LDA+U gives V2MoBaO8 [P-3m1] a maximum spin magnetic moment on a single atom of 1.126 μ_B.
HSE06 hybrid DFT predicts that TlY2RbSe4 [P-6m2] has a calculated direct gap Eg,dir of 3.336 eV and a harmonic mean of the directional hole effective masses of 0.706 m₀.
PET-OMat-S (machine-learned potential) gives CsSnSbBr6 [P312] a volume per atom of 45 A^3/atom.
MACE-MPA-0 (machine-learned potential) gives MgCoO2 [P4/mmm] (remark: not the ground state) a θD from the mean sound velocity of 613.1 K.
MACE-MPA-0 (machine-learned potential) gives Zr2N2Te [P-3m1] (ε_[11-20] = +0.75%, uniaxial) a volume per atom of 17 A^3/atom.
DFT (PBEsol) predicts that TlHgCsCl6 [P312] has a volume per atom of 34 A^3/atom.
WC gives BTO (BaTiO3) [Pm-3m] (at the lattice parameters of BaTaO3) a Poisson's ratio νH in the Hill approximation of 0.204, a polycrystalline longitudinal sound velocity of 6.861 km/s, a shear sound speed (polycrystalline) of 4.183 km/s and a θD from the mean sound velocity of 576.9 K. Experimentally, unstrained BaTiO3 (P4mm) has a Poisson's ratio of 0.3 (ceramic, approximate value), a longitudinal speed of sound of 5.47 km/s (thickness mode of piezoelectric plate) and a transverse speed of sound of 3160 m/s (298 K, poled ceramic, constant D (piezoelectrically stiffened)).
PET-OMat-S (machine-learned potential) gives V2Al [Cmcm] a volume per atom of 14 A^3/atom.
DFT (PBEsol) gives Mn2Mg2S3Se [R-3m] (remark: not the ground state) a density of states N(E) averaged over approximately EF ± 0.2 eV of 0.348 states/eV per atom, a spin polarization near EF of 36.74 % and a maximum spin magnetic moment on a single atom of 4.155 μ_B.
DFT (PBEsol) gives NaHgSe [C2/m] (remark: without LO-TO splitting) a top zone-centre optical mode of 227 1/cm.
PET-OMat-S (machine-learned potential) gives Rh2CoPb [I4/mmm] an arithmetic mean of the Voigt and Reuss shear moduli of 48.24 GPa, an E_VRH of 131.0 GPa, a C11 of 183.0 GPa, a C12 of 121.0 GPa, a C13 of 142.9 GPa and a C33 of 219.3 GPa.
rev-vdW-DF2 gives beta-indium monoselenide (under +1.12% shear between [11-20] and [1-100]) a total energy per atom referenced to zero strain of 0.244 meV/atom and a τ_shear of 0.233 GPa.
r2SCAN+rVV10 gives tin monosulfide (SnS) [P21/m] (under biaxial strain of -1% in the (001) plane) a first-shell Sn bond distance (max.) of 3.155 angstrom and an out-of-plane strain normal to (001) of 0.616 %.
DFT (PBEsol) gives Ag2AuSb4 [C2/m] a density of states N(E) averaged over approximately EF ± 0.2 eV of 0.394 states/eV per atom.
MACE-MPA-0+D3(BJ) (machine-learned potential) gives C3S8 [P-1] a softest optical mode frequency at q = 0 (negative if unstable) of 34.14 1/cm.
r2SCAN meta-GGA gives AlZr3N [Cmcm] (ε_[001] = +3%, uniaxial) a first-shell Zr bond distance (max.) of 2.364 angstrom and an average transverse strain of -0.755 %.
PET-OMat-S (machine-learned potential) predicts that AlTaNi2 [P4/mmm] has a C44 of 119.8 GPa, a Poisson's ratio νH in the Hill approximation of 0.316, a polycrystalline longitudinal sound velocity of 5.229 km/s, a shear sound speed (polycrystalline) of 2.715 km/s and a θD from the mean sound velocity of 383.5 K. In experiments on AlTaNi2 (Heusler, Fm-3m), the Debye temperature is 299 K.
DFT (PBEsol) gives ordered Cs1.5Rb0.5Se [P-4m2] a softest optical mode frequency at q = 0 (negative if unstable) of 38.37 1/cm, a ⟨ε∞⟩ of 3.617 and a static refractive index n(0) averaged over directions of 1.902.
DFT (PBEsol) gives NbTaMn [P3m1] a density of 12.00 g/cm3, an average distance from each atom to its closest neighbor of 2.640 angstrom, a lattice parameter along the a axis of 4.301 angstrom, a lattice constant c of 2.841 angstrom and a ⟨dNN⟩ (Mn site, 14-fold coordination) of 2.888 angstrom.
TM predicts that Zr3TiSe2Te6 [P2/m] (remark: doubtful: the average over energy may be far from the value at the Fermi level itself, and can even change the other way) has a density of states N(E) averaged over approximately EF ± 0.4 eV of 0.342 states/eV per atom.
HSE06 hybrid DFT predicts that a two-dimensional crystal of ordered W0.5Mo0.5O3 (both in-plane lattice constants changed by -0.8%) has a CBM effective mass of 0.49 m₀.
r2SCAN meta-GGA gives rhenium diboride (ReB2) [P63/mmc] a density of 12.95 g/cm3, an average distance from each atom to its closest neighbor of 1.899 angstrom, a lattice parameter along the a axis of 2.970 angstrom and a ⟨dNN⟩ (Re site, 10-fold coordination) of 2.332 angstrom. Experimentally, ReB2 (hexagonal, P63/mmc) has a density of 12.68 g/cm³ (theoretical density).
HSE06 hybrid DFT predicts that NiMn2TiO6 [R3] has a harmonic mean of the directional hole effective masses of 1.495 m₀ and a maximum spin magnetic moment on a single atom of 4.309 μ_B.
DFT (PBEsol) gives V3N [P-6m2] a density of states N(E) averaged over approximately EF ± 0.2 eV of 1.074 states/eV per atom and an average vF of 2.303 10⁵ m/s.